Crystal  System  Theory  Remark  Result
transition state of the gas-phase ligand exchange SiCl4 + SiH2Cl2 → SiHCl3 + SiHCl3  on the singlet potential energy surface  ωB97X-D3(BJ)  -  forming Si–Cl bond length 2.22 Å; Mayer bond order of the incipient Si···Cl bond 0.76
transition state for SiCl(CH₃)₃ + SiH(NH₂)₃ → SiH(CH₃)₃ + SiCl(NH₂)₃ in the gas phase  singlet path; second reactant: a molecular model of a hydride on nitride; surface modeled: silicon nitride  ωB97X-D3(BJ)  -  forming Si–Cl bond length 2.75 Å; Mayer bond order of the incipient Si···Cl bond 0.27
gaseous SiCl2(NiPr2)⁺  singlet, cation of: dichloro(diisopropylamido)silicon  ωB97X-D3(BJ)  -  Si(center)–Cl(ligand) distance 1.965 Å; Si-N internuclear distance 1.631 Å; angle Cl-Si-Cl 115 °; θ_min(Cl–Si–N) 121 °; θ_max(Cl–Si–N) 124 °
transition state of the gas-phase reaction HfCpCl3 + SiH(NH2)3 → HfHCpCl2 + SiCl(NH2)3  singlet path; second reactant: a molecular model of a hydride on nitride; surface modeled: silicon nitride  ωB97X-D3(BJ)  another of the model's groups binds in the highest saddle, which may lie too low  forming Si–Cl bond length 2.12 Å; Mayer bond order of the incipient Si···Cl bond 0.93
transition state of the gas-phase reaction SiCl(CH3)3 + SiH3OSiOSiH3 → Si(CH3)3(SiCl(OSiH3)2)  singlet path; second reactant: a molecular model of a twofold Si, which is a silylene; surface modeled: silica  ωB97X-D3(BJ)  -  Si···Cl separation in the bond undergoing cleavage 2.37 Å; bond order (Mayer) of the Si–Cl bond undergoing cleavage 0.59; length of the forming Si–Si bond 2.58 Å; Mayer bond-order index for the developing Si-Si bond 0.57; forming Si–Cl bond length 2.39 Å; Mayer bond order of the incipient Si···Cl bond 0.55
initial complex of ScCl₃ with SiH₂Cl₂ on the gas-phase ligand-exchange pathway to ScHCl₂ + SiHCl₃  multiplicity = 1  ωB97X-D3(BJ)  -  Si–Cl distance (bond formed in the reaction) 3.30 Å; MBO of the Si–Cl bond that forms in the reaction 0.07
transition state for SiCl(CH₃)₃ + Si(NH₂)₄ → Si(CH₃)₃(NH₂) + SiCl(NH₂)₃ in the gas phase  singlet path, step 2 of 2; second reactant: a molecular model of an amino group; surface modeled: silicon nitride  ωB97X-D3(BJ)  -  Si-Cl bond length (bond that breaks during the reaction) 3.50 Å; Mayer bond order for the silicon–chlorine bond that undergoes cleavage in the reaction 0.03; Si-N bond length (bond that breaks during the reaction) 2.05 Å; Mayer bond order for the silicon–nitrogen bond that undergoes cleavage in the reaction 0.60; Si–N distance (bond formed in the reaction) 1.81 Å; MBO of the Si–N bond that forms in the reaction 0.88
the gas-phase silylation MoO2Cl2 + Si2H6 → MoO2(SiH3)Cl + SiH3Cl  -  ωB97X-D3(BJ)  -  Si-Cl distance (new bond, second product) 2.05 Å; MBO of the newly formed Si–Cl bond in product 2 1.13; partial atomic charge of silicon in the second product (Hirshfeld method) 0.34 e
the transition state of the gas-phase ligand exchange GeCl4 + SiH(CH3)3 → GeHCl3 + SiCl(CH3)3  singlet path  ωB97X-D3(BJ)  -  forming Si–Cl bond length 2.58 Å; Mayer bond order of the incipient Si···Cl bond 0.45
gaseous SiCl2(OH2)  name: aquadichlorosilicon  ωB97X-D3(BJ)  -  Si(center)–Cl(ligand) distance 2.134 Å; Si-O internuclear distance 2.103 Å; angle Cl-Si-Cl 100 °; θ_min(Cl–Si–O) 87 °; θ_max(Cl–Si–O) 88 °
the product complex of the gas-phase ligand exchange SnCl2 + Si2H6 → SnHCl + SiH3SiH2Cl  singlet  ωB97X-D3(BJ)  -  Si–Cl distance (bond formed in the reaction) 2.12 Å; MBO of the Si–Cl bond that forms in the reaction 0.92
gaseous SiCl2(NMe2)⁺  singlet, cation of: dichloro(dimethylamido)silicon  ωB97X-D3(BJ)  -  Si(center)–Cl(ligand) distance 1.959 Å; Si-N internuclear distance 1.632 Å; angle Cl-Si-Cl 118 °; angle Cl-Si-N 121 °
post-reaction complex of the silylation RhCl(CO)₂ + Si₂H₆ → Rh(SiH₃)(CO)₂ + SiH₃Cl in the gas phase  multiplicity = 1  ωB97X-D3(BJ)  -  Si–Cl distance (bond formed in the reaction) 2.08 Å; MBO of the Si–Cl bond that forms in the reaction 1.08
the transition state of the gas-phase reaction MoO2Br2 + SiCl(OSiH3)3 → MoO(OSi(OSiH3)3)Br2Cl  singlet path; second reactant: a molecular model of a chloride; surface modeled: silica  ωB97X-D3(BJ)  another of the model's groups binds in the highest saddle, which may lie too low  Si···Cl separation in the bond undergoing cleavage 2.30 Å; bond order (Mayer) of the Si–Cl bond undergoing cleavage 0.62; forming Mo–Cl bond length 2.49 Å; Mayer bond order of the incipient Mo···Cl bond 0.67; forming Si–O bond length 1.91 Å; Mayer bond order of the incipient Si···O bond 0.56
the second transition state in the aqueous cleavage of the Si-Cl bond of Si(SiH3)3-Cl (a cluster model of silicon after a halogen's etch) by water (helped by NH3)  3 further explicit waters, etchant at 1 mol/L, associative path; at this point: Si-Cl breaks and 2 H transfers  B3LYP-D4/C-PCM  -  r(Si–Cl_leaving) 2.802 Å; unsigned wavenumber of the imaginary mode 832 cm⁻¹
transition state for SiCl₃(CH₂CH₂CH₃) + Si(OH)(OSiH₃)₃ → SiCl₂(OH)(CH₂CH₂CH₃) + SiCl(OSiH₃)₃ in the gas phase  singlet path; second reactant: a molecular model of a lone silanol; surface modeled: silica  ωB97X-D3(BJ)  -  Si···Cl separation in the bond undergoing cleavage 2.78 Å; bond order (Mayer) of the Si–Cl bond undergoing cleavage 0.24; Si···O separation in the bond undergoing cleavage 1.82 Å; bond order (Mayer) of the Si–O bond undergoing cleavage 0.69; forming Si–O bond length 1.73 Å; Mayer bond order of the incipient Si···O bond 0.90